First-principles data

HSE06 run on rhombohedral cesium lead trifluoride finished: theoretical band gap = 4.81 eV
r2SCAN+rVV10 run on orthorhombic CdPb2Cl6 (space group Pmc21) finished: cell volume per atom = 23.5 Å³/atom
PBE run on tetragonal NiCo3Fe2Mn2 (space group P4/mmm), species: F2, start: crystal (remark: the crystal is unstable) finished: energy liberated on incorporation of F2 = 7.20 eV per molecule
r²SCAN run on tetragonal Sn2InNi (space group P4/nmm) finished: cell volume per atom = 21.9 Å³/atom
r2SCAN+rVV10 run on monoclinic SnGaCsTe4 (space group C2) finished: heat of formation = -0.57 eV/atom
r²SCAN run on rhombohedral ZnCo8Fe14Zr6 (space group R3m) finished: cell volume per atom = 13.7 Å³/atom
HSE06 run on orthorhombic SiNH (space group Pca21) finished: theoretical smallest direct band-gap energy Eg,dir = 6.65 eV
r²SCAN run on Al2CrSe4 (space group I4/m) (remark: the magnetic order is undecided) finished: highest magnetic moment on any atom = 3.61 μ_B, net magnetization = 0.26 T, energy advantage of parallel spin alignment over the best alternative arrangement = 0.0 meV per magnetic atom
r²SCAN run on YHgSn2 (space group P4/mmm) finished: heat of formation = -0.44 eV/atom
r²SCAN run on orthorhombic Be4NbTa (space group Immm) finished: net magnetic moment μ = 0.00 Bohr magnetons per atom
r²SCAN run on monoclinic Ac3SiBi2 (space group C2/m) finished: heat of formation = -1.02 eV/atom
r2SCAN+rVV10 run on trigonal Mg5As2Te2 (space group P-3m1) finished: ρ_calc = 4.18 g/cm³, energy above the lowest-energy combination of other phases = 22 meV atom⁻¹, cohesive energy = 3.11 eV/atom
RPBE against the same mixture run on monoclinic Li4KBr5 (space group P21), compare: mixture finished: RPBE reaction energy for formation from the competing phases = -37 meV atom⁻¹
r²SCAN run on tetragonal cadmium telluromolybdate (space group P-421m) finished: ρ_calc = 5.63 g/cm³, energy above the lowest-energy combination of other phases = -1 meV atom⁻¹, cohesive energy = 4.52 eV/atom; vs expt.: density 5.59 g/cm³ (tetragonal, directly measured density)
r2SCAN+rVV10 run on monoclinic Ir3TeBr7 (space group Cm) finished: ρ_calc = 7.31 g/cm³, energy above the lowest-energy combination of other phases = 26 meV atom⁻¹, cohesive energy = 3.59 eV/atom
r2SCAN+U run on AgMnCl3 (space group Pm-3m) finished: cell volume per atom = 23.9 Å³/atom